Computed values

With r2SCAN0, we obtain for InGa2Al3As4BiSb in Cm an energy of mixing from InGa2Al3As4Sb2 and InGa2Al3As4Bi2 in the Cm structure of 0.921 meV/atom.